DFT results

Compound & Space group & Method & Result \\
\hline
ScFe₁₂ & I4/mmm, no. 139 & r2SCAN meta-GGA & partial DOS of Sc 3d states at E_F per eV and Sc atom 0.23; partial DOS of Fe 3d states at E_F per eV and Fe atom 0.39 \\
SiTeSe & C2/m & r2SCAN+rVV10 & partial DOS of Si 3p states at E_F per eV and Si atom 0.024; partial DOS of Te 5s states at E_F per eV and Te atom 0.007; partial DOS of Te 5p states at E_F per eV and Te atom 0.93; partial DOS of Se 4p states at E_F per eV and Se atom 0.045 \\